Computed values

LC-ωPBE-D3(BJ)/SMD//B3LYP-D4 run on the aqueous cleavage of the Zr-N bond of ZrF3-NHZr(OH)3 (a cluster model of the oxidised surface of a nitride of Zr) by acid hydrolysis with H3O⁺, 3 further explicit waters, etchant at 1 mol/L, hydrolysis (remark: this method missed its lab check; includes the metal's uptake of water; the metal may hold too few waters; forms with a further bridge, which can be much lower, were left out) finished: G(reactant complex) − G(separated reactants) at 25 °C = -166.9 kJ mol⁻¹, free energy barrier to Zr–N bond breaking measured from the isolated reactants at 25 °C = -106.2 kJ mol⁻¹, Gibbs energy ΔG of the post-reactive complex relative to the reactants at infinite separation (25 °C) = -234.9 kJ mol⁻¹
DFT (r2SCAN) run on oxygen vacancy in amorphous Ga–Zn–O (Ga:Zn = 2:1), site mean (remark: a learned potential made the glass; not checked against measurements; the RPA puts such levels lower in energy) finished: transition level (0/2+) below Ec = 0.22 eV, +2/0 defect level depth below the conduction band edge (positive = below EC), after any hop to a lower-energy site in each charge state = 0.09 eV, depth of the +2/0 charge-transition level below the conduction-band minimum, same site for both charge states = 0.28 eV
BEEF-vdW on rescaled rev-vdW-DF2 geometries run on inward transport of hydrogen atoms at the (111)-oriented copper surface, H_ads → H_sub for the weakest-bound of 5 adatoms per cell (9.9 atoms nm⁻²), minimum-energy sites, subsurface site taken within the first 2.15 Å, coadsorbates staying on the surface (remark: not checked against measurements; the saddle leads to a state with another adatom moved) finished: overall ΔE‡ (no ZPE correction) = 0.73 eV
hybrid DFT (HSE06) run on ordered In0.125Al0.875N (space group Cm), interstitial Co (Co_i), ordered phase of the alloy (remark: a lower state may be missing; less sure for a partly filled d or f shell; the host's gap may be too narrow; this method missed its lab check) finished: triple donor level (2+/3+) above Ev = 0.46 eV, triple donor level (2+/3+) below Ec = 4.09 eV, double donor level (+/2+) above Ev = 1.45 eV, double donor level (+/2+) below Ec = 3.10 eV, donor level (0/+) above Ev = 3.93 eV, donor level (0/+) below Ec = 0.62 eV
CCSD(T)//ωB97X-D3(BJ) run on gas-phase DEA pathway from GeCl(OH) to the fragment anion OH⁻ and its neutral counterpart GeCl (remark: not checked against measurements) finished: 0 K thermochemical threshold energy = 2.70 eV
DLPNO-CCSD(T)/CBS//B3LYP-D4 plus ωB97M-V/SMD solvation run on aqueous reaction H2SO4 + Ga(OH)2(NHGa(OH)2(H2O))(H2O) → S(O)2(OH)(OGa(OH)2(H2O)) + Ga(OH)2(NH2)(H2O), solutes in molecular (undissociated) form, 1 M in pure water, implicit solvation only (remark: checked against only a few measurements) finished: change in Gibbs energy on reaction at 25 °C = -66.4 kJ mol⁻¹
ωB97M-V/SMD//B3LYP-D4 run on third transition state in the aqueous cleavage of the Si-O bond of Si(OH)3-OSiH3 (a cluster model of SiO2) by water, 4 further explicit waters, in pure water, associative path; at this point: Si-O breaks finished: Si-O Wiberg bond order (bond to the leaving group) = 0.23, IAO charge on the central Si atom = 1.90 e, leaving-oxygen IAO charge = -0.87 e
harmonic transition-state theory on r²SCAN+rVV10//rev-vdW-DF2 run on the reaction CH2CHCHC* → CHCHCHC* + H* on Si-terminated C49-TiSi2(021) (axes a < c < b) (remark: the same calculation in rev-vdW-DF2 missed its lab check on barriers) finished: log10 of the forward rate coefficient in s⁻¹ at 200 °C = 3.9, log10 of the forward rate coefficient in s⁻¹ at 300 °C = 5.5, log10 of the forward rate coefficient in s⁻¹ at 400 °C = 6.7, log10 of the reverse reaction rate per site in s⁻¹ at unit coverages and 300 °C = 5.6
scalar-relativistic CCSD(T) run on two-atom system of uncharged Ba and Pb in free space, lowest electronic state found, relative to the separated-atom limit (remark: not checked against measurements; lacks spin-orbit coupling, which matters here) finished: pair interaction energy at an interatomic distance of 1.2 Å = 172.6 eV, pair interaction energy at an interatomic distance of 1.3 Å = 118.0 eV, pair interaction energy at an interatomic distance of 1.4 Å = 81.92 eV, pair interaction energy at an interatomic distance of 1.5 Å = 57.43 eV, pair interaction energy at an interatomic distance of 1.6 Å = 40.42 eV, pair interaction energy at an interatomic distance of 1.8 Å = 19.90 eV
r²SCAN+rVV10 run on GaCl3 adsorbed on bare β-Ga2O3(010), coverage 0.73 per nm², reacted: split into GaCl2 (on Ga and O) and Cl (on Ga), 1 Ga-Cl bond opened (remark: not checked against measurements; counts from the monomer, though the vapour can be largely dimers; the surface is metastable, as it has a lower form; other products may be lower) finished: E_ads for reactive adsorption from the gas phase (negative if exothermic) = -3.92 eV
scalar-relativistic ωB97M-V run on two-atom system of uncharged N and Si in free space, lowest electronic state found, relative to the separated-atom limit (remark: not checked against measurements) finished: pair interaction energy at an interatomic distance of 0.9 Å = 37.70 eV, pair interaction energy at an interatomic distance of 1 Å = 19.86 eV, pair interaction energy at an interatomic distance of 1.1 Å = 8.637 eV, pair interaction energy at an interatomic distance of 1.2 Å = 1.918 eV, pair interaction energy at an interatomic distance of 1.3 Å = -1.864 eV, pair interaction energy at an interatomic distance of 1.4 Å = -3.782 eV
r²SCAN + T-matrix and Boltzmann transport run on 3C-CSi, interstitial Ta (Ta_i), net charge +3 per defect, number density 1 x 10^20/cm^3, scattering by free charge carriers excluded (remark: this method missed its lab check on dopants that give free carriers; the defect's scattering is probably a little low; may not be converged in the phonon mesh) finished: relative decrease in lattice thermal conductivity κL at 300 K = 77 %, thermal resistivity increment ΔW (300 K) = 6.8 m K/kW